Simulation summary

| formula | system | theory | remark | co-adsorption energy of both molecules before reaction (negative if bound) [eV] | reaction energy (from the separated reactants to the separated products) [eV] | reaction energy (from the separated reactants to the adsorbed products, before desorption) [eV] | desorption energy of both gaseous products [eV] |
|---|---|---|---|---|---|---|---|
| (101) surface of α-cristobalite SiO$_2$ bearing 2.4 trimethylsiloxy and 2.4 OH groups per nm² | etch step (*O)Si(CH3)3 + HF(g) + H2O(g) → *OH + H2O(g) + SiF(CH3)3(g) (HF breaking the last Si-O back bond, with H2O as the proton's relay), 1.63 nm² cell | RPBE//r2SCAN+rVV10 | not checked against measurements | -0.49 | -1.57 | -1.52 | -0.05 |